Mg3Sc3Rh2 [P-62m] by HSE → theoretical energy gap 0.00 eV
L21 Ni2ZnGe by HSEsol → theoretical energy gap 0.00 eV